Computed values

We ran r2SCAN+rVV10 shifted to the HSE06 gap on ZrVAt6 in #162 and found that its refractive index at 589 nm (across c) is 2.73 and its refractive index at 589 nm (along c) is 5.16.

We ran DFT-r2SCAN on SrCuZnAl in #160 and found that its volume is 22.1 Å³ per atom.

We ran DFT-r2SCAN on HfZrMoPt in #99 and found that its shear modulus is 58.7 GPa, its Young's modulus is 159 GPa, its Poisson ratio is 0.35, its density is 12.8 g/cm³, its hydrostatic bulk modulus is 176 GPa and its universal anisotropy index is 0.25.

When SrCa3Se4 in #65 is calculated with r2SCAN+rVV10, the electron density of states mass is 0.85 m_e, the effective density of conduction states at 300 K is 2e+19 per cm³, the distance to the next conduction band is 0.01 eV, the hole mass is 0.77 m_e, the hole density of states mass is 1.3 m_e and the effective density of valence states at 300 K is 3.9e+19 per cm³.

When Ni5Rh6Pt in Cmmm is calculated with DFT-r2SCAN, the site moments (Pt) is 0.36 μB.

We ran DFT-r2SCAN on Ba3CaAm2O9 in P-3m1 and found that its electrons per atom (filled shells, Ba 5p) is 5.9, its band centre from the valence band top (filled shells, Ba 5p) is -11.84 eV, its electrons per atom (filled shells, Am 6d) is 1.6, its band centre from the valence band top (filled shells, Am 6d) is -3.43 eV, its electrons per atom (filled shells, Am 5f) is 5.8 and its band centre from the valence band top (filled shells, Am 5f) is -1.32 eV.

We ran r2SCAN+rVV10 on IrIn6Bi2 in #38 and found that its mean Bader basin volume (Ir) is 23.8 Å³, its mean Bader basin volume (In) is 23.0 Å³ and its mean Bader basin volume (Bi) is 33.1 Å³.

We ran r2SCAN+U on RbV3F9 in #191 and found that its permittivity at 633 nm (ε1) is 1.9 and its permittivity at 633 nm (ε2) is 0.02.

We ran DFT-r2SCAN on Rb2TlPuO6 in #139 and found that its mean electron effective mass is 1.90 electron masses.

We ran DFT-r2SCAN on BaPt2Ga in P63/mmc and found that its width of hyperbolic range is 0.53 eV and its mean interband ε2 from 800 to 2500 nm is 27.

When EuCo2Al9 in P6/mmm is calculated with DFT-r2SCAN, the interband ε2 (3 eV) is 21 and the interband ε2 (5 eV) is 7.4.

When Rb2Mg2TeO6 in #12 is calculated with r2SCAN + SOC, the valence spin splitting is 0.00 meV, the valence spin splitting coefficient α is 0.00 eV Å, the conduction spin splitting is 0.00 meV and the conduction spin splitting coefficient α is 0.00 eV Å.